Computed values

* orthorhombic ordered Sc2Se2.5S0.5 [Fdd2]: DFT-r2SCAN (remark: doubtful) CBM effective mass 0.45 m0
* monoclinic Na2HgSiSeTe3 [Cm]: DFT-r2SCAN CBM effective mass 0.16 m0
* CaThIBr5 [P1]: r2SCAN+D3(BJ) (remark: doubtful) CBM effective mass 2.09 m0
* triclinic ZnScGaS3Te [P1]: LAK CBM effective mass 1.41 m0
* NaSrBi [F-43m]: DFT-PBEsol CBM effective mass 0.11 m0
* monoclinic La3Tl3Se2STe3 [Cm]: DFT-PBEsol (remark: doubtful) CBM effective mass 1.08 m0
* monoclinic Sr4SnGeO8 [C2/m]: DFT-PBEsol CBM effective mass 0.37 m0
* orthorhombic lithium beryllium sulfide Li2BeS2 [Ibam]: optB88-vdW CBM effective mass 0.85 m0
* rhombohedral TiSi3C4 [R3m]: LAK CBM effective mass 0.81 m0
* rhombohedral cesium sodium scandium chloride CsNa2ScCl6 [R3]: DFT (LDA) CBM effective mass 3.72 m0
* YInGaAlAs4 [Pm]: DFT-HSE06 CBM effective mass 0.13 m0
* monoclinic Zr2TaNbO8F2 [P2]: DFT-PBEsol CBM effective mass 1.55 m0